Calculated properties

Formula, Symmetry, Case, measured, Method, Theoretical band gap [eV]
Zn2Cd2MgPbSe6, "Cm, monoclinic", -, -, HISS, 2.50
Nb2Mg3O8, "C2/m, monoclinic", -1.5% [001] uniaxial strain, -, HISS, 6.95
CdBaOSe, "P63mc, hexagonal", +0.75% biaxial strain parallel to (0001), -, DD-PBE0, 2.89
B1 MgTe, -, "+1.5% biaxial strain parallel to (001), zero out-of-plane strain", unstrained MgTe (phase not stated): band gap 3.49 eV, r2SCANh, 1.29
K2H6GeO6, "R-3, rhombohedral", -, -, HSE06, 6.26
Cd2SnGeBr8, P-1, -, -, rVV10, 1.83
CsGeF3, P21/m, -, -, HISS, 5.33
Ge2TeSe6, "C2/m, monoclinic", -, -, OFR2, 0.00
In2B4N3P3, "C222, orthorhombic", -, -, PBEsol, 0.00
CsInSe, Cmcm, -, -, HISS, 0.29
Rh2LuCa, "P4/mmm, tetragonal", -, -, HSE03+SOC, 0.00
V2Ti2C3, "I4/mmm, tetragonal", -, -, r²SCAN, 0.00
BeS, "Fm-3m, cubic", -, BeS (F-43m): band gap 5.5 eV, HSE06, 1.74
LaAgInGa2, C2, -, -, mBEEF, 0.00
PtSe2, "R-3m, rhombohedral", -, "PtSe2 (1T, P-3m1): band gap 0.62 eV (film, bilayer, scanning tunneling spectroscopy)", LDA, 0.22
GaBP2, "P3m1, trigonal", +1% [1-100] uniaxial strain, -, HSE06, 1.04
Pb3SnS3Se, "R3m, rhombohedral", -, -, HSE06, 0.55
SnHf2O6, "P-31m, trigonal", -, -, DD-r2SCANH+SOC, 5.22
BaCa3S4, P4/mmm, at 2 GPa, -, DSH, 3.87
La2Y2PSbBi2, "P2/m, monoclinic", -2.4% biaxial strain parallel to (100), -, r2SCAN+SOC, 0.00
AlIn2P2Sb, "P3m1, trigonal", -, -, MS-B86bl, 0.00
Ga6ScHf2La3, "Cmmm, orthorhombic", -, -, HISS, 0.00
SnZn8Ge3O16, "Cm, monoclinic", -, -, PBEsol, 0.75
Pt3Al, Pm-3m, -1.2% biaxial strain in the (001) plane, -, HSE06, 0.00